| Crystal | Symmetry | Case | Method | Remark | Defect formation enthalpy ΔH_f [eV] |
|---|---|---|---|---|---|
| Ge3As4 | P31c, #159 | neutral As antisite on the Ge site (site 2 of 2), Ge-rich environment, 28 atoms per supercell | DFT-PBE | doubtful: it includes the strain energy of another functional's geometry | 0.23 |